r2SCAN predicts that cubic MnPtZn2 (Fm-3m, #225) has a magnetic moment of 0.97 μ_B/atom. r2SCAN+U predicts that orthorhombic Mg14MnCrO16 (Pmmm, #47) has a magnetic moment of 0.00 μ_B/atom. r2SCAN+U gives monoclinic Cu3GeCl2F6 (C2/m, #12) a magnetic moment of 0.08 μ_B/atom. r2SCAN predicts that orthorhombic Sc6InAl5 (Immm, #71) has a magnetic moment of 0.00 μ_B/atom.